compound & symmetry & functional & interband ε2 (3 eV) & interband ε2 (5 eV) \\
\hline
La2Au3Ga4Sn & P-4m2 & r²SCAN & 15 & 7.2 \\